Computed values

Zr2Cu2Si2AsP (P4mm), (001) surface, ending in 2 Cu over P and, on the other side, ending in As over Zr
functional: r²SCAN
γ_avg: 1.44 J m⁻²
half the trace of the mean surface stress tensor (tensile positive): 1.5 N/m

ScMgAu2Zn2 (P-3m1), (0001) surface, ending in Mg over AuZn and, on the other side, ending in AuZn over Sc
functional: r²SCAN
γ_avg: 0.96 J m⁻²
half the trace of the mean surface stress tensor (tensile positive): 0.5 N/m

SrCoF5 (110) (C2/c, No. 15), top layer F, then F and F and, on the other side, top layer F, then F and Sr
functional: r2SCAN+U
γ_avg: 0.61 J m⁻²
ESS − EV (filled surface states): 0.37 eV
half the trace of the mean surface stress tensor (tensile positive): 0.0 N/m

cubic zinc nitride (110), top layer Zn2N, then Zn2N2 and, on the other side, top layer Zn, then Zn2N
functional: r²SCAN
γ_avg: 1.10 J m⁻²
half the trace of the mean surface stress tensor (tensile positive): 0.2 N/m

V6GeSb (Pm-3), (111) surface, ending in Ge over 3 V and, on the other side, ending in 3 V over Sb
functional: r²SCAN
γ_avg: 2.30 J m⁻²
half the trace of the mean surface stress tensor (tensile positive): 1.0 N/m

ScHf2NiIr2Al3 (102) (Amm2, No. 38), top layer NiAl, then Sc and, on the other side, top layer 2 Ir, then 2 Hf
functional: r²SCAN
γ_avg: 1.82 J m⁻²
half the trace of the mean surface stress tensor (tensile positive): 1.5 N/m

CuPtPSe2 (001) (Cmc2_1, No. 36), top layer 2 Se, then Pt and, on the other side, top layer P, then Cu
functional: r²SCAN
γ_avg: 0.75 J m⁻²
half the trace of the mean surface stress tensor (tensile positive): 0.8 N/m

Ni5Si (001) (Cmmm, No. 65), top layer 3 Ni, then Ni2Si and, on the other side, top layer Ni2Si, then 3 Ni
functional: r²SCAN
γ_avg: 2.47 J m⁻²
half the trace of the mean surface stress tensor (tensile positive): 2.4 N/m

NiAs-type chromium antimonide (0001) (P6_3/mmc, No. 194), top layer Cr, then Sb and, on the other side, top layer Sb, then Cr
functional: r²SCAN
γ_avg: 1.28 J m⁻²
half the trace of the mean surface stress tensor (tensile positive): -0.2 N/m

η-Nb3Fe3N (111) (Fd-3m, No. 227), top layer 3 Fe, then 3 Nb and, on the other side, top layer 3 Nb, then FeN3
functional: r²SCAN
γ_avg: 2.39 J m⁻²
half the trace of the mean surface stress tensor (tensile positive): 2.5 N/m

DyPS4 (112) (I4_1/acd, No. 142), top layer S, then a half-occupied layer of S and S
functional: r²SCAN
γ_avg: 0.27 J m⁻²
half the trace of the mean surface stress tensor (tensile positive): 0.1 N/m

FeGa5 (I4/mcm), (110) surface, ending in Ga over FeGa and, on the other side, ending in 2 Ga over Ga
functional: r²SCAN
γ_avg: 0.84 J m⁻²
half the trace of the mean surface stress tensor (tensile positive): 1.0 N/m